DFT results

Task: estimate the DFT-PBE result for an isolated sheet of ordered Ge0.5Sn0.5Cl2 (cell parameters taken from CdSnCl4).
Answer: calculated Eg (direct) 2.812 eV

Task: estimate the DFT-PBE result for PZT 50/50 (P4/mmm, tetragonal).
Answer: hole effective mass mh* harmonically averaged over directions 0.458 m0

Q: What does DFT (LDA) give for B2 MgPd?
A: The DOS within ~0.2 eV of EF is 0.405 states/eV per atom.

Task: estimate the optB88-vdW result for Cu2Ge2Se2TeS (Pm, monoclinic).
Answer: DOS within ~0.2 eV of EF 0.470 states/eV per atom

Task: estimate the DFT-PBEsol result for MnRhSb6 (C2/m, monoclinic).
Answer: DOS within ~0.4 eV of EF 0.453 states/eV per atom, spin polarization P close to the Fermi level -75.94 % and largest single-site spin moment (m_max) 2.061 μB

Task: estimate the DFT-PBE result for InBN2 (P3m1, trigonal) (remark: doubtful: it includes the strain energy of another functional's geometry).
Answer: ΔEf 0.24 eV atom⁻¹

Q: What does DFT-PBE give for SrIn2SbP (P6_3mc, hexagonal) (+1.5% uniaxial deformation along [0001], cell otherwise fixed)?
A: The E_strained − E_unstrained is 1.536 meV per atom and the axial stress under uniaxial loading (tensile positive) is 1.076 GPa.

Task: estimate the MACE-MPA-0 (machine-learned potential) result for InScS3 (P63/mmc).
Answer: ΔEf -1.11 eV atom⁻¹

Task: estimate the DFT-PBE result for an isolated sheet of AsSbSTe2 (remark: doubtful: the k-points may have missed a band edge, or a crossing of bands).
Answer: E_vac − E_CBM 4.97 eV

Task: estimate the PET-OMAD-S (machine-learned potential) result for germanium antimonide (Fm-3m, cubic) (+3% equibiaxial strain in (001)).
Answer: E_strained − E_unstrained 20.19 meV per atom and avg. in-plane stress (+ = tension) 4.084 GPa

Q: What does DFT-PBEsol give for Co3Pt2Si10 (I4/mmm, tetragonal)?
A: The volume is 13.7 A^3/atom.

Task: estimate the DFT-r2SCAN result for TiTa3Mo4 (Cmm2, orthorhombic) (-0.5% equibiaxial strain in (010)).
Answer: longest Mo bond length in the first coordination shell 3.242 Å and (010) out-of-plane strain 0.554 %